Computed values

TaAgAl (Imma) / r2SCAN meta-GGA / a-axis length 5.190 Å / b 5.232 Å / lattice parameter c 7.186 Å / volumetric mass density 10.75 g/cm3 / average nearest-neighbour interatomic distance 2.699 Å / avg. distance from Ag to its 6 NNs 2.581 Å
ordered GaP$_{0.75}$Sb$_{0.25}$ (P3m1) / DFT-LDA / calculated band gap 0.00 eV
Nb$_5$Cr (Cmmm), P = 15 GPa / HISS / calculated band gap 0.00 eV
BeZn$_3$Te$_4$ (R3m), [1$\bar{1}$00], [0001] shear strain component = +2.25% / HSE06 hybrid DFT / calculated E$_g$^dir 2.567 eV
Cs$_2$LiIrCl$_6$ (Fm$\bar{3}$m) / DFT (PBEsol) (remark: without LO-TO splitting) / top zone-centre optical mode 326 1/cm
Ga$_2$B$_4$As$_3$N$_3$ (P3m1) / MACE-MPA-0 (machine-learned potential) / V/N 12.2 Å3/atom
ScInSb$_2$S$_6$ (R3m) / r²SCAN+rVV10 / calculated band gap 0.82 eV
La$_3$Cd$_2$Sn$_2$ (Immm) / MACE-MPA-0 (machine-learned potential) / V/N 31.1 Å3/atom
KAgZn$_3$S$_3$O (Cm) / SOGGA / conduction-band effective mass 0.20 m0
In4AlAs5 (R3m) / HSE06 hybrid DFT / conduction-band effective mass 0.04 m0
CdHfN2 (R-3m), +1.6% biaxial strain in the (0001) plane / DFT (PBEsol) (remark: doubtful: two programs disagree under PBEsol) / static dielectric constant ε$_0$ 85.3
MgLaAgSi$_2$ (I$\bar{4}$m2) / DFT-LDA / V/N 19.3 Å3/atom
dihafnium sulfide (P6$_3$/mmc) / HSE06 hybrid DFT / lowest Γ-point phonon frequency excluding acoustic modes (imaginary reported as negative) 81.29 1/cm
Sr$_2$SnO$_3$Se (Ama2) / r2SCAN meta-GGA (remark: without LO-TO splitting) / top zone-centre optical mode 655 1/cm
CoNi2Ga (P4/mmm) / LAK / N(E) within ~0.2 eV of E$_F$ 0.562 states/eV per atom / mean Fermi speed 3.322 10⁵ m/s / spin polarization near the Fermi level -37.66 % / largest local magnetic moment (spin contribution) 1.893 μ_B
ScAl2B2N5 (Imm2), on the lattice of GaAl2B2N5 / DSH / calculated E$_g$^dir 3.921 eV
ordered ScHf$_{0.5}$Zr$_{0.5}$NO$_2$ (C2) / MS1 (remark: doubtful: it includes the strain energy of another functional's geometry) / E$_f$ -2.81 eV atom⁻¹
La2SbTe (R-3m) / DFT-LDA / N(E) within ~0.2 eV of E$_F$ 0.454 states/eV per atom / mean Fermi speed 5.942 10⁵ m/s
L12-ordered Ni$_3$Co / rVV10 (remark: without LO-TO splitting) / top zone-centre optical mode 274 1/cm
Zn$_2$SnSe$_3$S (Cm) / SG4 / E$_f$ -0.50 eV atom⁻¹
V$_4$AuSnC$_2$ (P$\bar{6}$m2) / DFT (PBEsol) / E$_f$ -0.43 eV atom⁻¹
Sn$_3$Se$_3$S$_2$Te (P1) / DFT-LDA (remark: doubtful) / conduction-band effective mass 0.31 m0
TaVGe (Imma) / DFT (PBEsol) / compression modulus 205 GPa
BaSrAgBi (F$\bar{4}$3m), (111) in-plane biaxial strain of +4.5%, no out-of-plane cell relaxation / HISS / calculated E$_g$^dir 0.439 eV / strain energy E$_s$ 27.81 meV atom⁻¹ / mean in-plane stress (negative in compression) 2.501 GPa